When Mo7Si16AsO48 in P2 is calculated with r²SCAN+U, the shear modulus is 69 GPa and the Young's modulus is 173 GPa.
When a (10-10)-oriented surface of intermetallic LaCo2Al9 in P6/mmm (without spin polarization) is calculated with DFT (r2SCAN), the work function is 3.86 eV.
We ran r²SCAN+rVV10 on cesium beryllium iodide (Cs2BeI4) in P2_1/m and found that its density is 4.32 g/cm³, its energy above competing phases is -8 meV/atom and its cohesive energy is 2.96 eV/atom.
We ran DFT (r2SCAN) on a (20-21)-oriented surface of intermetallic LaNi2Zn3 in P6/mmm (without spin polarization) and found that its work function is 3.80 eV.
When bismuth tantalum oxide (BiTaO3) in Fd-3m is calculated with DFT (r2SCAN), the bulk modulus is 160 GPa.
When KSi2P3 in C2/c is calculated with hybrid DFT (HSE06), the theoretical least direct gap is 1.76 eV.
We ran DFT (r2SCAN) on a (3 1 -2)-oriented surface of scandium hafnium titanium nitride (ScHf8TiN12) in Cm and found that its surface energy is 1.93 J/m².
When intermetallic La2FeIr3 in R-3m is calculated with DFT (r2SCAN), the net moment is 0.00 μB per atom.
When intermetallic ScPd6Sn in P4/mmm is calculated with DFT (r2SCAN), the volume is 15.9 Å³ per atom.
We ran DFT (r2SCAN) on a (1 1 0)-oriented surface of calcium copper vanadium oxide (CaCu5V2O12) in P2 and found that its surface energy is 0.80 J/m².
We ran DFT (r2SCAN) on Si34B2C35O in Pmm2 and found that its shear modulus is 197 GPa and its Young's modulus is 458 GPa.
We ran r²SCAN+rVV10 on yttrium selenide (Y2Se3) in C2/c and found that its static permittivity that screens a point charge is 16.1.
We ran DFT (r2SCAN) on intermetallic Hf2Ni3PdAl2 in Pn-3m and found that its volume is 14.5 Å³ per atom.
We ran r²SCAN+rVV10 on Si2C2O3F6 in P321 and found that its energy of formation is -2.13 eV per atom.
We ran r²SCAN+D4 on tsumoite (BiTe) and found that its density is 7.91 g/cm³, its energy above competing phases is 3 meV/atom and its states at Fermi level is 0.02 per eV per atom. In experiments on BiTe (P-3m1), the density is 8.23 g/cm³ (tsumoite, calculated from X-ray cell).
We ran DFT (r2SCAN) on molybdenum antimonide (Mo26Sb) in Im-3m and found that its energy of formation is 0.02 eV per atom.
When Th2Hf3 in Cmcm is calculated with DFT (r2SCAN), the bulk modulus is 73 GPa.
When a (2 1 1)-oriented surface of Al10Ga4Ca2Sr10O32Te in I-4 is calculated with DFT (r2SCAN), the surface energy is 1.06 J/m².
We ran DFT (r2SCAN) on rubidium hafnium tantalum nitride (Rb2Hf5TaN9) in Cm and found that its density is 8.80 g/cm³ and its cohesive energy is 6.53 eV/atom.
We ran DFT (r2SCAN) on a (1 0 0)-oriented surface of intermetallic TiCuAg2 in Pmmn and found that its work function is 3.91 eV.
When KNa3Pd10P20 in P-1 is calculated with DFT (r2SCAN), the volume is 17.4 Å³ per atom.
When Ti2SiSeS in P4/nmm is calculated with DFT (r2SCAN), the density is 4.69 g/cm³, the energy above competing phases is 34 meV/atom, the cohesive energy is 5.10 eV/atom and the states at Fermi level is 0.44 per eV per atom.
When a (01-12)-oriented surface of intermetallic CoNi2 in P-3m1 is calculated with DFT (r2SCAN), the work function is 4.66 eV.
When niobium platinum sulfide (Nb2PtS6) in P-3m1 is calculated with DFT (r2SCAN), the volume is 20.7 Å³ per atom.
We ran DFT (r2SCAN) on the (110) surface of Zr2W3Re in P4332 and found that its work function is 4.02 eV.
When Ti24Os5Sb3 in Im-3 is calculated with a learned potential, on a structure that the potential relaxed and DFT didn't, the volume by a learned potential, on a structure that it relaxed and DFT didn't is 16.42 Å³ per atom, the formation energy by a learned potential, on a structure that it relaxed and DFT didn't is -0.324 eV per atom and the energy above rivals by a learned potential, on a structure that it relaxed and DFT didn't is 61 meV per atom.
We ran DFT (r2SCAN) on GaHf2AsS2 in P-4m2 and found that its energy of formation is -1.27 eV per atom.
We ran r²SCAN+rVV10 on manganese vanadium sulfide (Mn3VS4) in R-3m and found that its density is 4.27 g/cm³, its energy above competing phases is 35 meV/atom and its cohesive energy is 4.58 eV/atom.
When Be3GePN5 in P-4 is calculated with DFT (r2SCAN), the bulk modulus is 225 GPa.
We ran r²SCAN+rVV10 on thallium rhodium telluride (TlRhTe2) in R-3m and found that its density is 8.89 g/cm³, its energy above competing phases is 49 meV/atom, its cohesive energy is 3.66 eV/atom and its states at Fermi level is 0.53 per eV per atom.
We ran r²SCAN+rVV10 on silver indium gallium selenide (AgInGa4Se8) in P1 and found that its net moment is 0.00 μB per atom.
We ran DFT (r2SCAN) on zirconium germanide (Zr2Ge3) in Immm (without spin polarization) and found that its density is 7.14 g/cm³, its cohesive energy is 5.27 eV/atom and its states at Fermi level is 0.305 per eV per atom.